Q: What does rev-vdW-DF2 give for Al_2 on Si(111):CH3, one CH3 per outermost Si atom (most stable cluster geometry obtained, surface reaction not included) (remark: the same calculation in r2SCAN+rVV10 missed its lab check; a cluster changed between flat and heaped in this method)?
A: The Eb = [n E_adatom/slab − E_cluster/slab − (n − 1) E_slab]/n is 0.72 eV, the adatom detachment energy (one atom, final state an isolated adatom) is 1.44 eV, the E/atom above the bulk metal is 2.39 eV and the Eb = (E_slab + n E_atom − E_cluster/slab)/n is 0.96 eV.

Q: What does RPBE give for the clean TiN(100) surface with an adsorbed Ti_4 cluster (most stable cluster geometry obtained, surface reaction not included) (remark: the same calculation in r2SCAN+rVV10 missed its lab check)?
A: The Eb = [n E_adatom/slab − E_cluster/slab − (n − 1) E_slab]/n is 1.30 eV, the adatom detachment energy (one atom, final state an isolated adatom) is 2.40 eV, the E/atom above the bulk metal is 1.05 eV, the Eb = (E_slab + n E_atom − E_cluster/slab)/n is 3.76 eV and the energy required to break up into separate 2- and 2-atom clusters on the surface is 2.32 eV.